Fm-3m TiC(100) on Pnma Ca2Si(100) / r2SCAN+rVV10 / shortest interatomic distance across the interface: 2.55 Å / dipole potential step across the interface: 1.98 eV
yttrium nitride (100)/barium magnesium tungstate (100) heterojunction / r2SCAN+rVV10 with HSE06 band edges / valence band offset Ev(YN) − Ev(Ba2MgWO6): 1.46 eV / conduction band offset Ec(YN) − Ec(Ba2MgWO6): -1.76 eV
ScZn on amorphous Al2O3 / r2SCAN (remark: a learned potential made the glass; this method failed a lab check: effective work function on HfO₂) / effective metal work function: 3.610 eV
ScPd2Ga/CdZnTe2(001) stack / r2SCAN with HSE06 band edges (remark: this method failed its lab check) / Schottky barrier to the conduction band: 0.50 eV / Schottky barrier to the valence band: 0.97 eV
amorphous SiO2/largely crystalline HfO2 with a mixed oxide layer of 50% Sc and 50% V / r2SCAN with HSE06's opening (remark: a learned potential made the glass) / calculated energy gap of the slab: 3.226 eV
calcium hafnate/La0.5Y0.5Al0.25Lu0.75O3 heterojunction on La0.5Y0.5Al0.25Lu0.75O3(001) / a dielectric-dependent hybrid + SOC / valence band offset Ev(CaHfO3) − Ev(La0.5Y0.5Al0.25Lu0.75O3): -0.974 eV / calculated band gap Eg of CaHfO3: 6.644 eV / calculated band gap Eg of La0.5Y0.5Al0.25Lu0.75O3: 6.295 eV
NbRuSb(100)/OsAs2(101) heterojunction / r2SCAN+rVV10 with HSE06 band edges / valence band offset Ev(NbRuSb) − Ev(OsAs2): -0.24 eV / conduction band offset Ec(NbRuSb) − Ec(OsAs2): -0.50 eV
BiBr3 bilayer / r2SCAN+rVV10 (remark: this method failed a lab check: normal stiffness) / interlayer normal stiffness: 33.6 GPa/nm
Zn0.5625Cd0.0625Mg0.375S0.125Te0.875/In0.125Al0.6875Ga0.1875Sb heterojunction on GaSb(110) / HSE06 + SOC / valence band offset Ev(Zn0.5625Cd0.0625Mg0.375S0.125Te0.875) − Ev(In0.125Al0.6875Ga0.1875Sb): -0.999 eV / calculated band gap Eg of Zn0.5625Cd0.0625Mg0.375S0.125Te0.875: 2.128 eV / calculated band gap Eg of In0.125Al0.6875Ga0.1875Sb: 1.211 eV
copper(111) on pentatungsten trisilicide (101) / r2SCAN+rVV10 / work of interfacial separation per unit area: 3.49 J/m^2 / adhesion work (no more than twice the surface energy of the metal): 3.49 J/m^2 / Young's contact angle: 28 degrees / interface distance d_int: 1.86 Å
Al0.5Ga0.5As on GaAs(001) with Cl incorporated interstitially at the interface, 1.56×10¹⁴ cm⁻² / r2SCAN / interstitial site energy in the bulk-like region of GaAs, referenced to the main interfacial site: 0.25 eV / energy change on moving from the main interface site to an interstitial site in the interface: 0.00 eV / interstitial site energy in the bulk-like region of Al0.5Ga0.5As, referenced to the main interfacial site: 0.03 eV
PrPt2(100) covered by scandium trialuminide (100) / r2SCAN+rVV10 / interface separation energy: 3.28 J/m^2 / shortest interatomic distance across the interface: 2.43 Å / work function of ScAl3 minus that of PrPt2: 0.20 eV
HfGe on Ge(111) / r2SCAN / interfacial energy per unit area (γ_int): 0.62 J/m^2
MoSe2 on WSeTe / r2SCAN+rVV10 / interfacial binding energy (Eb): 17.80 meV/Å² / vertical distance between the layers: 3.726 Å / interlayer dipole step: 0.124 eV
VNi3 on AlN(000-1) / r2SCAN / interfacial energy per unit area (γ_int): 2.80 J/m^2
HfV on amorphous Al2O3 / r2SCAN (remark: a learned potential made the glass; this method failed a lab check: effective work function on HfO₂) / effective metal work function: 3.618 eV